Calculations on Ba_Hf–H_i in monoclinic hafnium dioxide (net spin moment: 1 μB for charge -2, 0 μB for charge -3) with HISS (remark: one charge is never the lowest (negative U); one vibration describes it poorly; the host also self-traps holes; from an extrapolated curve; such barriers missed their lab check, and real ones can be far lower) yield an Eb,p (classical, CC diagram, q = -3 before capture) of 0.57 eV. Calculations on the band of the scissor of NH2 bonded to two Mo (one mode per cell) at the reacting site before the step NH2* → NH* + H* (earlier: NH2 is adsorbed alone) on bare Mo(110) (1.1 nm² cell) with DFT (PBEsol) (remark: such values missed their lab check in r2SCAN+rVV10) yield an ω_harm of 1462 1/cm. With optB86b-vdW on r2SCAN geometries, we obtain for Re on Si's site in TaSi2 in P6222 (rich limits set by the pure elements or spontaneous vacancies, ignoring other compounds) (remark: not checked against measurements) a dissolution energy of Re from bulk Re (Ta-rich) of 1.56 eV and a dissolution energy of Re from bulk Re (Si-rich) of 2.24 eV. With r2SCAN meta-GGA, we obtain for In_Al near the a-Al2O3/a-InGa3Zn2O8 interface (layer: amorphous Al2O3, distance from interface 2: 1.3 Å, bonded atoms: 4 O) (remark: one site in one model; shallow levels aren't counted) a stable charge state across the a-InGa3Zn2O8 band gap of 0.00 e. Calculations on an In atom (in C2H6In; bonded to 2 C, and to 2 N of the surface) of the adsorbed product of the step N-H* + InMe3 → N-InMe2* + CH4 on NH-terminated TiN(111) (1 ML of NH on the sites of the next N layer) (surface coverage 1.08 nm⁻²) with r2SCAN on r2SCAN+rVV10 geometries (remark: an idealized termination; the product may have lower forms) yield a ground-state Bader charge of In of 1.38 e. Calculations on a Zn atom (bonded to 4 O at 1.91 to 2.04 Å) in amorphous Ga-Zn oxide (Ga:Zn = 1:2) (defect-free, quenched sample 3) with HSE06 on r2SCAN geometries (remark: such values missed their lab check; a learned potential made the glass) yield a ⁶⁷Zn quadrupole coupling constant (C_Q) of 16.5 MHz. With RPBE//r2SCAN+rVV10, we obtain for the etch step (*O)ZrF3 + H2O(g) → *OH + ZrF3(OH)(g) (H2O breaking the last Zr-O back bond; once the site has reacted with 2 HF; Zr in place of the reacting Si atom; the site also has a dative bond to *OH) on (101) surface of α-cristobalite SiO2 with a single-silanol density of 4.9 nm⁻² (1.63 nm² surface cell) (remark: r2SCAN+rVV10 missed its lab check on barriers; in some methods the barrier is that of a needless saddle; the saddle may be that of another motion) a transition-state energy relative to the separated reactants of 1.21 eV, a reverse barrier (from the adsorbed state) of 1.68 eV and an overall energy barrier (largest increase from any state to a subsequent one, including desorption) of 1.41 eV. With HSE06 hybrid DFT, we obtain for Al on B's site next to Be on B's site in h-BN in P63/mmc (at the measured lattice, charge 0, spin 1/2, about C1 symmetry, nucleus: N with 2 B at 1.42 Å and 1 Al at 1.77 Å, 2.7 Å from the atom with the most spin) a ¹⁴N A-tensor eigenvalue of smallest magnitude of 3.74 MHz, a principal component of A(¹⁴N) with the second-largest magnitude of 3.84 MHz, a largest-magnitude principal value of the ¹⁴N hyperfine tensor of 13.3 MHz and a core-polarization contribution to the ¹⁴N isotropic hyperfine coupling constant of -2.95 MHz. Calculations on thermal ALD of ZrSi2 on Si-terminated ZrSi2(021) (axes c < a < b) from Zr(N(CH3)2)3Cp, then Si2Cl6, then H2 (doses: 10 Pa for 2 s then 100 Pa for 10 s then 100 Pa for 10 s, with 5 s purges) with a mean-field microkinetic model on RPBE//rev-vdW-DF2 (worse than guessing on published processes) (remark: this model missed its lab check; the model has no sink for the precursor's carbon, so any that stays limits growth; no growth of ZrSi2; that may be false, as this functional puts deposition too far uphill) yield a net number of Si atoms deposited per unit area per cycle at 100 °C of 0.00 atoms/nm², a net number of Zr atoms deposited per unit area per cycle at 100 °C of 0.00 atoms/nm², a net number of Si atoms deposited per unit area per cycle at 200 °C of 0.00 atoms/nm², a net number of Zr atoms deposited per unit area per cycle at 200 °C of 0.00 atoms/nm², a net number of Si atoms deposited per unit area per cycle at 300 °C of 0.00 atoms/nm² and a net number of Zr atoms deposited per unit area per cycle at 300 °C of 0.00 atoms/nm². Calculations on adsorbed I* on the (0001) facet of ruthenium metal in P63/mmc (I in a mid-terrace hcp site, bound to 3 terrace Ru atoms, one I per 8.1 Å of step, close-packed A step (square microfacet), unreconstructed vicinal (01-19) surface, alternating A and B steps, mean terrace width 10.5 Å) with DFT (PBEsol) yield a vertical distance above the unrelaxed terrace plane of 2.12 Å and a shortest iodine-ruthenium distance of 2.67 Å. Calculations on the V_Ti–I complex in titanium disilicide in Fddd (I with 4 Ti and 10 Si neighbors, one Si leaving its site to form the antisite Si_Ti, incl. vacancy formation, μ_I from I2(g), μ_Ti from pure Ti) with r2SCAN meta-GGA (remark: not checked against measurements) yield a solution energy without ZPE correction of 6.59 eV and a solution energy E_sol including zero-point energy of 6.62 eV. Calculations on the reaction NiCp(NO)* → Ni(NO)* + (Cp)* on Al/Ni-terminated NiAl(110) precovered with 6.4 CH3 per nm² (0.94 nm² cell) with harmonic transition-state theory on r2SCAN+rVV10//rev-vdW-DF2 (remark: the same calculation in rev-vdW-DF2 missed its lab check on clean surfaces' barriers; a lower path may have been missed; only an estimate, as no saddle converged; may be too fast, as any rise to the separated fragments isn't counted) yield a log10(kf/s⁻¹) at 200 °C of -12.9, a log10(kf/s⁻¹) at 300 °C of -8.0, a log10(kf/s⁻¹) at 400 °C of -4.5 and a log10 of the reactive uptake coefficient at 300 °C, excluding site blocking by the layer of -9.5. Calculations on N_O–V_La in hexagonal lanthanum(III) oxide in P-3m1 (charge -3, spin 1/2, on the O site with 6 La at a mean 2.73 Å, about C1 symmetry, nucleus: La with 6 O at 2.28 to 2.84 Å and 1 N at 2.73 Å, 2.73 Å from the atom with the most spin, mean of 2 alike) with HSE06 hybrid DFT yield a Voronoi atomic spin population ρ of -0.002 electrons and a d-projected spin magnetization within the atom's PAW sphere of -0.003 electrons. Calculations on Bi_Sb in ordered AlSb0.125As0.875 in F-43m (ordered alloy, chemical potentials referenced to the elemental phases) with rev-vdW-DF2 with HSE06 band edges (remark: not checked against measurements) yield a formation energy with the Fermi level at midgap of 0.71 eV and a favored charge state for the Fermi level at the gap center of 0.00 e. With B2GP-PLYP-D3(BJ)//ωB97X-D3(BJ), we obtain for the gas-phase ion-pair formation e⁻ + Pt(CO)2(thf) → Pt(CO)2⁻ + THF⁺ + e⁻ (thf: tetrahydrofuran) (remark: not checked against measurements) a thermochemical onset at 0 K of 8.83 eV. Calculations on the band of the antisymmetric N-H stretch of weakly hydrogen-bonded NH2 bonded to Si (one mode per cell) at the reacting site after the step N-H* + N-HfCl3* → (N)2HfCl2* + HCl (earlier: HfCl4 binds at N-H and loses Cl as HCl) on β-Si3N4(0001) (NH2: 6.0 nm⁻², NH: 6.0 nm⁻²) (cell area 1.5 nm²) with r2SCAN+rVV10 (remark: not checked against measurements; the product may have lower forms) yield an IR intensity per cell with the field normal to the surface of 4.8 km/mol. Calculations on the reaction O(g) → O(surface) on InP (110) surface, bare before adsorption, with 8.2 × 10¹⁴ O atoms/cm² adsorbed (1.47 nm² surface cell) with HSE06//r2SCAN+rVV10 (remark: r2SCAN+rVV10 missed its lab check on metals; a rebuilt layer, which a real surface needn't reach) yield a ΔEr averaged over coverage from 0 to this value of -5.66 eV. With r2SCAN meta-GGA, we obtain for an O atom (bonded to 2 Ga and 1 Zn at 1.83 to 2.01 Å) in amorphous gallium-zinc oxide (1:5 Ga:Zn) (quenched sample no. 4, free of defects) (remark: such values missed their lab check; a learned potential made the glass) a ¹⁷O quadrupolar coupling constant C_Q of 5.03 MHz and a ηQ of 0.72. With HISS, we obtain for a Ge dangling bond with two Ge and one Si back-bond near the SiO2/Si0.25Ge0.75(001) interface, the Si0.25Ge0.75 relaxed (0.5 Å into the Si0.25Ge0.75 from interface 2, total charge 0, reaction: Ge-H + H2O → Ge-OH + H2) (remark: one path at one site in one model; the products have a lower arrangement; not checked against measurements) a back-reaction barrier, Eb,rev of 1.10 eV and a reaction energy (negative = exothermic) of 1.10 eV. With RPBE//rev-vdW-DF2, we obtain for CH2CCH2 on Hf/N-terminated HfN(100) (remark: the same calculation in rev-vdW-DF2 missed its lab check on binding energies) a harmonic Gibbs free energy of adsorption at 10 Pa and 200 °C of 0.02 eV, a harmonic Gibbs free energy of adsorption at 10 Pa and 300 °C of 0.28 eV and a harmonic Gibbs free energy of adsorption at 10 Pa and 400 °C of 0.55 eV. Calculations on Ni_Mo in 2H-molybdenum(IV) selenide with r2SCAN+rVV10 with HSE06 band edges (remark: a charge may not be stable; this method missed its lab check) yield a lowest stable charge state of -2 e. With r2SCAN meta-GGA, we obtain for a Zn atom (neighbours O at 1.90, 2.05 and 2.09 Å; nearest metal Zn at 2.65 Å; 1.9 Å from the defect) at an O vacancy holding one H (charge 0; as H on metal; the missing O was bonded to 1 Ga and 3 Zn; nearest metals Zn at 1.8 Å, Ga at 1.9 Å, Zn at 1.9 Å, Zn at 2.0 Å and Zn at 3.7 Å) in amorphous gallium-zinc oxide (1:1 Ga:Zn) (remark: a learned potential made the glass; it may ionize in a larger cell; this form is never the stable one in HSE06) an atomic s spin population ρs in the PAW sphere of 0.082 electrons, a p spin population ρp inside the atom's PAW sphere of 0.058 electrons and a d spin density integrated over the atom's PAW sphere of 0.007 electrons. With HSE06 ΔSCF on r2SCAN geometries, we obtain for Sc_Ga in wurtzite gallium(III) nitride (charge 0, atom: Ga with 4 N at 1.94 to 1.97 Å, 5.1 Å from the defect) (remark: such values missed their lab check, which had only other elements) a Ga 2p BE shift vs. pristine crystal of 0.06 eV. Calculations on an O atom (bonded to 3 In and 1 Ga; 2.61 Å from the defect) at interstitial H (charge -1; as a hydroxyl; nearest metals Zn at 2.3 Å, In at 2.4 Å, In at 2.5 Å, In at 3.0 Å and In at 3.2 Å) in amorphous phase of In-Ga-Zn-O with 3:1:1 cation stoichiometry with r2SCAN meta-GGA (remark: such values missed their lab check; a learned potential made the glass; it may ionize in a larger cell; metals trap two of the electrons, and in HSE06 such forms are almost never as stable as charge +1) yield a ¹⁷O quadrupolar coupling constant C_Q of 3.53 MHz and a ηQ of 0.52.